Task: estimate the PBE result for Ag (space group Fm-3m).
Answer: bulk modulus 89 GPa
When it is measured, the bulk modulus is 100 GPa (approximate value).

Task: estimate the MACE-MPA-0 (machine-learned potential) result for Co3Cu3Cd2N2 (space group P-4m2).
Answer: bulk modulus 139 GPa

Q: What does MACE-MPA-0 (machine-learned potential) give for Cd2Hg3Se2Te3 (space group Imm2)?
A: The bulk modulus is 36 GPa.

Task: estimate the PET-MAD-S 1.6+D3(BJ) (machine-learned potential) result for CaMgRb2F6 (space group Fm-3m).
Answer: bulk modulus 66 GPa